| Crystal | System | Functional | Remark | Adsorption energy of the intact molecule, negative when bound [eV] |
|---|---|---|---|---|
| a-SiO$_2$ with a surface OH coverage of 4.1 per nm² | HfCl4 adsorbed on a full inhibitor layer of dichlorodimethylsilane (bound by SiMe2Cl2 + H* → SiC2H6Cl* + HCl; 2.8 per nm²), in-plane cell area 1.45 nm² | r2SCAN+rVV10 | not checked against measurements; one patch of a glass that a learned potential made; the slab has a lower form | -0.47 |
| bare tungsten(110) | bis(cyclopentadienyl)dimethylhafnium adsorbed on a full inhibitor layer of 3-hexyne (bound by hexyne → C6H9* + ½ H2; 3.4 per nm²), in-plane cell area 1.48 nm² | optB88-vdW//r2SCAN+rVV10 | not checked against measurements | -0.76 |